First-principles data

magnesium tetraboride (space group #62) by r²SCAN → main component Vzz of the EFG tensor at Mg -1.87 ×10²¹ V/m², (Vxx − Vyy)/Vzz at the Mg site 0.28, absolute value of the nuclear quadrupole coupling constant of magnesium 8.99 MHz, highest ν_NQR(Mg) 2.66 MHz
Cs3AcAs2O6 (space group P-3m1) by r2SCAN shifted to the HSE06 gap → long-wavelength limit of the optical refractive index n∞ 1.81, electronic contribution to the dielectric constant 3.27, index of refraction at 589 nm 1.85, birefringence in the long-wavelength limit 0.059, double refraction for 589 nm light 0.065, Vd 30
PuRbP2S7 (space group #14) by r²SCAN → Rb 4p orbital occupancy per atom 6.0, rubidium 4p band centre (filled states only, valence band top at zero) -10.96 eV, Pu 6d orbital occupancy per atom 1.9, Pu 5f orbital occupancy per atom 5.3, plutonium 5f band centre (filled states only, valence band top at zero) -0.66 eV, P 3p orbital occupancy per atom 2.8
TiPdCu (space group I4mm) by r²SCAN → C11 200 GPa, C12 177 GPa, C13 122 GPa, C33 301 GPa, C44 78.6 GPa, C66 122 GPa
Al3AgSr (space group #63) by r²SCAN → resistivity–mean free path product along the worst axis 19.5 ×10⁻¹⁶ Ω m²
Co2CaC2 (space group #139) by r²SCAN → shear modulus G 79.8 GPa, E 204 GPa, Poisson's ratio 0.28, ρ_calc 5.33 g/cc, bulk modulus 145 GPa, Ranganathan–Ostoja-Starzewski anisotropy index 3.2
Zn2CeLaAs2O2 (space group #99) by r²SCAN → mean atoms-in-molecules (AIM) charge on La 2.01 e, mean atoms-in-molecules (AIM) charge on Ce 2.01 e, mean atoms-in-molecules (AIM) charge on Zn 0.51 e, mean atoms-in-molecules (AIM) charge on As -1.19 e, mean atoms-in-molecules (AIM) charge on O -1.34 e
CeAgRbBr6 (space group #163) by r2SCAN+rVV10 → E_hull 44 meV atom⁻¹, cohesion energy 3.42 eV per atom, ρ_calc 4.03 g/cc